Calculated properties

Calculations on the gas-phase reaction SiMe3(NHEt) → SiMe3(NH2) + C2H4 with r2SCAN-D4//PBE0-D3(BJ) (remark: not checked against measurements) yield a reaction enthalpy at 298 K of 69.6 kJ/mol.

With ωB97M-V//ωB97X-D3(BJ), we obtain for Al(CH3)2Cl + AlI3 → Al(CH3)2I + AlClI2 (gas-phase ligand exchange) (remark: not checked against measurements) a reaction enthalpy at 298 K of 2.5 kJ/mol, a Gibbs energy of reaction at 100 °C and 1 bar of -1.9 kJ/mol, a Gibbs energy of reaction at 200 °C and 1 bar of -3.3 kJ/mol, a Gibbs energy of reaction at 300 °C and 1 bar of -4.8 kJ/mol and a Gibbs energy of reaction at 400 °C and 1 bar of -6.2 kJ/mol.

Calculations on the gas-phase reaction Ru(cyclo[CHCHCHCHN])(EtCp) + Si(OH)(NH2)3 → Ru(OSi(NH2)3)(EtCp) + cyclo[CHCHCHCHNH] (second reactant: a molecular model of a silanol on nitride; surface modeled: silicon nitride) with ωB97M-V//ωB97X-D3(BJ) (remark: not checked against measurements; the new group bends back onto the metal, which a surface may not allow) yield a reaction enthalpy at 298 K of 102.1 kJ/mol, a Gibbs energy of reaction at 100 °C and 1 bar of 104.2 kJ/mol, a Gibbs energy of reaction at 200 °C and 1 bar of 105.6 kJ/mol, a Gibbs energy of reaction at 300 °C and 1 bar of 107.1 kJ/mol and a Gibbs energy of reaction at 400 °C and 1 bar of 108.9 kJ/mol.

Calculations on Si(OCH3)4 + SiH2Cl2 → SiCl(OCH3)3 + SiH2ClOCH3 (gas-phase ligand exchange) with CCSD(T)//ωB97X-D3(BJ) (remark: not checked against measurements) yield a reaction enthalpy at 298 K of -3.9 kJ/mol.

Calculations on the protonolysis reaction SiH2Cl2(g) + HCOOH(g) → SiH2ClOCHO(g) + HCl(g) with PBE0-D3(BJ)//ωB97X-D3(BJ) yield a reaction enthalpy at 298 K of 11.6 kJ/mol.

Calculations on the gas-phase reaction Al(CH3CH2CH2CH2)(CH3)2 → Al(C2H5)(CH3)2 + C2H4 with r2SCAN+rVV10//PBE0-D3(BJ) (remark: not checked against measurements) yield a reaction enthalpy at 298 K of 112.5 kJ/mol.

With ωB97M(2)//PBE0-D3(BJ), we obtain for the gas-phase reaction Al(N(CH3)2)2(acac) → Al(N(CH3)2)2(CH3) + CH3C(O)CHCO (acac: acetylacetonate) (remark: not checked against measurements) a reaction enthalpy at 298 K of 327.4 kJ/mol.

Calculations on the gas-phase reaction Al(OMe)3 + H2S → Al(OMe)2(SH) + MeOH with r2SCAN-D4//PBE0-D3(BJ) (remark: not checked against measurements) yield a reaction enthalpy at 298 K of 20.9 kJ/mol.

With PW6B95-D3(BJ)//ωB97X-D3(BJ), we obtain for the gas-phase reaction SiCl3(CH2CH2CH3) + cyclo[NHSiH2NHSiH2] → SiCl2(CH2CH2CH3)(NHSiH2NHSiH2Cl) (second reactant: a molecular model of a silazane ring of two Si; surface modeled: silicon nitride) (remark: not checked against measurements; a structure keeps a stray imaginary mode) a reaction enthalpy at 298 K of -114.9 kJ/mol.

With ωB97M-V//ωB97X-D3(BJ), we obtain for the gas-phase ligand exchange WH2Cp2 + AlH3 → WH3Cp + AlH2Cp (remark: not checked against measurements; a ground state's spin is unsure; strong spin-orbit coupling is left out) a reaction enthalpy at 298 K of 239.0 kJ/mol, a Gibbs energy of reaction at 100 °C and 1 bar of 205.8 kJ/mol, a Gibbs energy of reaction at 200 °C and 1 bar of 196.7 kJ/mol, a Gibbs energy of reaction at 300 °C and 1 bar of 187.6 kJ/mol and a Gibbs energy of reaction at 400 °C and 1 bar of 178.4 kJ/mol.

Calculations on the protonolysis reaction ZrCl4(g) + N2H4(g) → Zr(NH2NH)Cl3(g) + HCl(g) with PW6B95-D3(BJ)//ωB97X-D3(BJ) (remark: the same calculation in ωB97M-V missed its lab check on transition metals' reaction enthalpies) yield a reaction enthalpy at 298 K of 18.4 kJ/mol.

With RPBE//PBE0-D3(BJ), we obtain for the gas-phase reaction Ni(iPr-dad)2 → Ni(CH3CH(CH3)NCHCHNCHCH3)(iPr-dad) + CH3 (iPr-dad: 1,4-diisopropyl-1,4-diazabutadiene) (remark: not checked against measurements; a ground state's spin is unsure) a reaction enthalpy at 298 K of 193.5 kJ/mol.

With ωB97M-V//PBE0-D3(BJ), we obtain for the gas-phase reaction CoCp(CO)2 + NH3 → Co(NH2)(CO)2 + CpH (remark: not checked against measurements; unsure, as CCSD(T) disagrees; a ground state's spin is unsure) a reaction enthalpy at 298 K of 171.6 kJ/mol, a Gibbs energy of reaction at 298 K and 1 bar of 152 kJ/mol, a Gibbs energy of reaction at 500 K and 1 bar of 138 kJ/mol and a Gibbs energy of reaction at 700 K and 1 bar of 124 kJ/mol.

Calculations on the gas-phase reaction SiBr(CH3)3 → C2H6 + SiBrCH3 with rev-vdW-DF2//PBE0-D3(BJ) (remark: not checked against measurements) yield a reaction enthalpy at 298 K of 223.9 kJ/mol.

Calculations on the protonolysis reaction Ni(CH2CHCH2)2(g) + HCl(g) → Ni(CH2CHCH2)Cl(g) + CH3CHCH2(g) with PW6B95-D3(BJ)//ωB97X-D3(BJ) (remark: the same calculation in ωB97M-V missed its lab check on transition metals' reaction enthalpies) yield a reaction enthalpy at 298 K of -25.3 kJ/mol.

With ωB97M(2)//PBE0-D3(BJ), we obtain for the gas-phase reaction Zr(NMe2)3(O2CH) → ZrH(NMe2)3 + CO2 (remark: not checked against measurements) a reaction enthalpy at 298 K of 182.1 kJ/mol.

With optB88-vdW//PBE0-D3(BJ), we obtain for the gas-phase reaction Al(iPr-amd)(CH3)2 → Al(CH3CH(CH2)NC(CH3)NCH(CH3)CH3)(CH3) + CH4 (iPr-amd: N,N'-diisopropylacetamidinate) (remark: not checked against measurements) a reaction enthalpy at 298 K of 127.7 kJ/mol.

With r2SCAN-D4//PBE0-D3(BJ), we obtain for the gas-phase reaction Ag(NMe2) → AgH + MeN=CH2 (remark: not checked against measurements) a reaction enthalpy at 298 K of 43.1 kJ/mol.

With PW6B95-D3(BJ)//ωB97X-D3(BJ), we obtain for the gas-phase silylation reaction Ta(N(CH3)2)5 + SiH4 → Ta(N(CH3)2)4(SiH3) + HN(CH3)2 (remark: not checked against measurements) a reaction enthalpy at 298 K of 61.8 kJ/mol.

With rev-vdW-DF2//PBE0-D3(BJ), we obtain for the gas-phase reaction CH3CH2CH2CH2CH3 → CH3CH2CH2CHCH2 + H2 (remark: not checked against measurements) a reaction enthalpy at 298 K of 117.4 kJ/mol.

With r2SCAN-D4//PBE0-D3(BJ), we obtain for the gas-phase reaction Rh(MeCp)(chd) → Rh(cyclo[CH2CHCHCHCHCH])(MeCp) + H (chd: 1,3-cyclohexadiene) (remark: not checked against measurements) a reaction enthalpy at 298 K of 330.2 kJ/mol.

With CCSD(T)//ωB97X-D3(BJ), we obtain for the gas-phase ligand exchange ZrCl4 + Al(CH3)3 → Zr(CH3)Cl3 + Al(CH3)2Cl (remark: not checked against measurements) a reaction enthalpy at 298 K of 13.3 kJ/mol.

Calculations on the gas-phase reaction Mg(NiPr2)2 → Mg(NHiPr)(NiPr2) + propene with PBE0-D3(BJ) (remark: not checked against measurements) yield a reaction enthalpy at 298 K of 89.1 kJ/mol and a reaction entropy at 298 K and 1 bar of 202 J/(mol K).

Calculations on the gas-phase ligand exchange Rh(acac)(cod) + BH3 → RhH(cod) + BH2OC(CH3)(CHC(CH3)(O)) (acac: acetylacetonate, cod: 1,5-cyclooctadiene) with ωB97M-V//ωB97X-D3(BJ) (remark: not checked against measurements) yield a reaction enthalpy at 298 K of 3.8 kJ/mol, a Gibbs energy of reaction at 100 °C and 1 bar of -10.4 kJ/mol, a Gibbs energy of reaction at 200 °C and 1 bar of -14.8 kJ/mol, a Gibbs energy of reaction at 300 °C and 1 bar of -19.1 kJ/mol and a Gibbs energy of reaction at 400 °C and 1 bar of -23.5 kJ/mol.

With PBE0-D3(BJ)//ωB97X-D3(BJ), we obtain for the bimolecular gas-phase abstraction step CH3 + WF6 → CH3F + WF5 (remark: the same calculation in ωB97M-V missed its lab check on transition metals' reaction enthalpies; strong spin-orbit coupling is left out) a reaction enthalpy at 298 K of 36.1 kJ/mol.

Calculations on the gas-phase reaction Mg(NEtMe)2 + H2O → Mg(NEtMe)(OH) + HNEtMe with ωB97M-V//PBE0-D3(BJ) (remark: not checked against measurements) yield a reaction enthalpy at 298 K of -62.1 kJ/mol, a Gibbs energy of reaction at 298 K and 1 bar of -78 kJ/mol, a Gibbs energy of reaction at 500 K and 1 bar of -90 kJ/mol and a Gibbs energy of reaction at 700 K and 1 bar of -102 kJ/mol.

With optB88-vdW//PBE0-D3(BJ), we obtain for the gas-phase reaction Al(CH3)2Cl → Al(CH3) + CH3Cl (remark: not checked against measurements) a reaction enthalpy at 298 K of 331.1 kJ/mol.

With CCSD(T)//PBE0-D3(BJ), we obtain for the gas-phase reaction Nb(OEt)5 → NbH(OEt)4 + MeCHO (remark: not checked against measurements) a reaction enthalpy at 298 K of 187.6 kJ/mol.

With r2SCAN-D4//ωB97X-D3(BJ), we obtain for the gas-phase oxidative addition Rh(C2H4)Cp + SiH4 → RhH(C2H4)(SiH3)Cp (remark: the same calculation in ωB97M-V missed its lab check on transition metals' reaction enthalpies) a reaction enthalpy at 298 K of -184.7 kJ/mol.

With PBE0-D3(BJ), we obtain for the gas-phase reaction TaCl4(StBu) → TaCl4(SH) + Me2C=CH2 (remark: not checked against measurements) a reaction enthalpy at 298 K of 80.0 kJ/mol and a reaction entropy at 298 K and 1 bar of 186 J/(mol K).

Calculations on the bimolecular gas-phase abstraction step CH3 + WCl5 → CH3Cl + WCl4 with r2SCAN-D4//ωB97X-D3(BJ) (remark: the same calculation in ωB97M-V missed its lab check on transition metals' reaction enthalpies; strong spin-orbit coupling is left out) yield a reaction enthalpy at 298 K of -64.2 kJ/mol.

Calculations on the gas-phase reaction Si3H8 → SiH(SiH3) + SiH4 with ωB97M-V//PBE0-D3(BJ) yield a reaction enthalpy at 298 K of 218.8 kJ/mol, a Gibbs energy of reaction at 298 K and 1 bar of 175 kJ/mol, a Gibbs energy of reaction at 500 K and 1 bar of 145 kJ/mol and a Gibbs energy of reaction at 700 K and 1 bar of 115 kJ/mol.